Computed values

Task: estimate the r²SCAN result for KAlTi3O8 (space group Cm).
Answer: shear modulus 56 GPa and Young's modulus 149 GPa